Computed values

Calculations on the La$_3$NTeSe (110) surface (P2$_1$/m) (11.4 Å film) with HSE06 yield a density of states within about 0.2 eV of the Fermi energy of 0.433 states/eV per atom.
Calculations on In2GaAl3N6 (Pm) with PBEsol yield an E$_{form}$ of -0.77 eV/atom.